PBEsol ΔSCF on r²SCAN geometries gives a Hg substitutional on Ga in ZB GaAs (charge -1, atom: As with 3 Ga at 2.41 Å and 1 Hg at 2.59 Å, 2.6 Å from the defect) (remark: such values missed their lab check; one k-point can split like atoms by about 0.3 eV) an E_B(As 3d) − E_B(As 3d, perfect crystal) of -0.50 eV.